Computed values

Task: estimate the transition-state theory on optB88-vdW//r²SCAN+rVV10 (no better than guessing on published processes) result for the initial uptake of (ethylcyclopentadienyl)(pyrrolyl)ruthenium after the inhibitor bis(dimethylamino)dimethylsilane (100 Pa; a full layer wherever it stays) on bare ruthenium(0001) versus amorphous SiO2, OH coverage 4.1 nm⁻² (precursor partial pressure 10 Pa) (remark: r2SCAN+rVV10 missed its lab check on sticking probabilities; first steps on ideal surfaces, not a film's selectivity; one patch of a glass that a learned potential made; the slab has a lower form; this approach missed its lab check on selectivity; uptake on Ru(0001) may be too high; uptake on SiO2 is rough).
Answer: log10(R_Ru(0001)/R_SiO2) for uptake at 150 °C -1.0, log10(R_Ru(0001)/R_SiO2) for uptake at 250 °C -1.9 and log10(R_Ru(0001)/R_SiO2) for uptake at 350 °C -2.4